* diamond(001)-2×1 with H on all other surface sites, reaction NH3(g) → NH2* + H* (dissociative adsorption) at the two atoms of one dimer (bare C and bare C), 1.01 nm² surface cell: r²SCAN+rVV10 product-state bond length of the newly formed N–C bond 1.46 Å, product-state bond length of the newly formed H–C bond 1.09 Å